Calculated properties

Crystal  System  Theory  Remark  Enthalpy of mixing from the two-dimensional end members InSbTe$_3$ and GaSbTe$_3$ of the same structure type [meV per atom]
InGa2Sb3Te9  sheet  DFT (PBEsol)  doubtful: the cell and its end members may not have kept one structure  1.153